DFT results

DFT-PBEsol predicts that ordered In0.5Sc0.5N (space group R3m) (fixed InAlN2 cell) has an average nearest-neighbor distance ⟨dNN⟩ of 2.011 Å and a mean bond length between the Sc site and its 4 nearest neighbours of 2.001 Å.